DFT results

Formula & Symmetry & Method & Electrons per atom (filled shells, Ga 4p) & Band centre from the Fermi level (filled shells, Ga 4p) [eV] & Electrons per atom (filled shells, N 2p) & Band centre from the Fermi level (filled shells, N 2p) [eV] \\
\hline
Ti4AuGaN2 & P-6m2 & r²SCAN & 2.3 & -2.92 & 4.1 & -5.62 \\